Crystal & Symmetry & Case & Theory & Substitution energy [eV] \\
\hline
ScTiCu$_4$GaAl & P4/mmm & Zn$_{Cu}$, substituted fraction x = 1/16 & r²SCAN+rVV10 & 0.27 \\